* orthorhombic OsRuN4 in #31, 2/2 SL: PBEsol incompressibility 363 GPa
* 4H-SnS2 in P63mc: rev-vdW-DF2 effective mass of electrons 0.36 m0
* Ba2CoGe in R3m: optB88-vdW electronic DOS in a window of about ±0.4 eV centered on the Fermi energy 1.166 states/eV per atom
* Na2SrCaSb2 in P-4m2, 3 + 3 superlattice: M05 calculated bandgap energy 3.28 eV
* orthorhombic Zr4In2AlGa in #65, 2/2 SL: PBEsol+SOC calculated bandgap energy 0.00 eV
* tetragonal Gd2VAsO8 in #119, 1/1 SL: PBEsol formation energy from the elements -2.74 eV atom⁻¹
* Pd2AlGa in P4/mmm, 1 + 1 superlattice: LDA Debye characteristic temperature from elastic data 292.3 K
* tetragonal Nb4Co4InGa in #83, 1/1 SL: MACE-MPA-0 (machine-learned potential) Debye characteristic temperature from elastic data 361.3 K